c-boron nitride, defect pair of a Be atom occupying a B lattice site and a N monovacancy, charge -1, spin 1/2, about Cs symmetry, nucleus: B with 4 N at 1.56 to 1.57 Å, 2.5 Å from the atom with the most spin by HSE06 → e²qQ/h for ¹¹B -0.12 MHz, Voronoi atomic spin population ρ 0.012 electrons, s-orbital spin population in the atom's PAW sphere 0.002 electrons, p-projected spin magnetization within the atom's PAW sphere 0.006 electrons